Calculated properties

La3In2Ga3O12 (Ia-3d) was studied in DFT-r2SCAN, where its volume equals 13.6 Å^3/atom.
Within DFT-r2SCAN, NaIrIn5 (P4/mmm) is found to have a volume of 22.9 Å^3/atom.
Bi4ZnO9 (P2/c) was studied in DFT-r2SCAN, where its volume equals 14.4 Å^3/atom.
Within DFT-r2SCAN, CoAl4 (Cmmm) is found to have a volume of 14.9 Å^3/atom.